Mo(110), with half a layer of O in threefold hollows (2×1), Cl atom (bonded to 3 Mo of the surface) of reacted MoCl5 (split into Cl4Mo (on Mo and O) and Cl (on Mo)), coverage 0.89 per nm² by r2SCAN+rVV10 (remark: other products may be lower) -> shortest bond length Cl-Mo (to the surface) 2.47 Å, longest bond length Cl-Mo (to the surface) 2.61 Å, height above the adsorbate-free surface's top heavy atom 0.8 Å